DFT results

the reaction O2* → 2 O* on Ru(10-15) precovered with 0.6 cymene per nm² (1.69 nm² cell, cymene: p-cymene) was studied in rev-vdW-DF2 (remark: this method missed its lab check on clean surfaces' barriers; the search may have missed a lower arrangement of the layer; any barrier to entering the layer is left out), where its transition-state energy referenced to the vapour-phase reactant equals -2.79 eV.
the cleavage of adsorbed Si2H6 into 2 surface-bound SiH3 fragments on the (111) surface of iridium already carrying 3.1 acetylacetonate groups per square nanometer (1.61 nm² cell, acac: acetylacetonate) was studied in optB88-vdW//rev-vdW-DF2 (remark: the same calculation in rev-vdW-DF2 missed its lab check on clean surfaces' barriers; the layer has a lower arrangement that the search missed; the layer rearranges into a higher form than its reference, and a lower one may exist; the search may have missed a lower arrangement of the layer; the path may rise further; any barrier to entering the layer is left out; only an estimate, as no saddle converged), where its transition-state energy referenced to the vapour-phase reactant equals 0.28 eV.
Within optB88-vdW//rev-vdW-DF2, the reaction Ni(tmeda)Cl2* → Ni(CH3N(CH2)CH2CH2N(CH3)CH3)Cl2* + H* on Ni/Si-terminated NiSi(111) precovered with 3.9 I per nm² (1.54 nm² cell, tmeda: tetramethylethylenediamine) (remark: the same calculation in rev-vdW-DF2 missed its lab check on clean surfaces' barriers; the barrier may be too high, as the path starts above the reactants' lowest state; the barrier may be too low, as DFT didn't follow the whole path; any barrier to entering the layer is left out) is found to have a transition-state energy referenced to the vapour-phase reactant of 0.16 eV.
Within optB88-vdW//rev-vdW-DF2, the reaction HCOOH* → HCO* + OH* on Mo(110) precovered with 6.2 O per nm² (1.12 nm² cell) (remark: the same calculation in rev-vdW-DF2 missed its lab check on clean surfaces' barriers; the layer rearranges into a higher form than its reference, and a lower one may exist; any barrier to entering the layer is left out) is found to have a transition-state energy referenced to the vapour-phase reactant of -0.96 eV.
the reaction Rh(EtCp)(chd)* → Rh(chd)* + (EtCp)* on Rh(211) precovered with 7.9 NH per nm² (1.78 nm² cell, chd: 1,3-cyclohexadiene) was studied in RPBE//rev-vdW-DF2 (remark: only an estimate, as no saddle converged), where its transition-state energy referenced to the vapour-phase reactant equals 3.40 eV.
the reaction Rh(CH2CHCH2)(CO)2* → Rh(CH2CHCH2)(CO)* + CO* on Si-terminated MnP-type RhSi(011) (axes b < a < c) precovered with 3.8 CH2CHCH2 per nm² (1.58 nm² cell) was studied in optB88-vdW//rev-vdW-DF2 (remark: the same calculation in rev-vdW-DF2 missed its lab check on clean surfaces' barriers; the layer has a lower arrangement that the search missed; the layer rearranges into a higher form than its reference, and a lower one may exist; any barrier to entering the layer is left out), where its transition-state energy referenced to the vapour-phase reactant equals -1.28 eV.
Within rev-vdW-DF2, dissociation of adsorbed SiH2I2 into SiHI2* and H* on Si-terminated NiSi2(111) bearing 5.2 CH2CHCH2 per nm² (1.15 nm² cell) (remark: this method missed its lab check on clean surfaces' barriers; the layer has a lower arrangement that the search missed; the surface itself rearranges; the search may have missed a lower arrangement of the layer; the barrier may be too low, as DFT didn't follow the whole path) is found to have a transition-state energy referenced to the vapour-phase reactant of 0.68 eV.
the reaction RuF5* → RuF4* + F* on Ru/Si-terminated CsCl-type RuSi(110) precovered with 3.1 N(CH3)2 per nm² (0.97 nm² cell) was studied in RPBE//rev-vdW-DF2 (remark: the saddle has no imaginary mode on a rigid slab), where its transition-state energy referenced to the vapour-phase reactant equals -2.29 eV.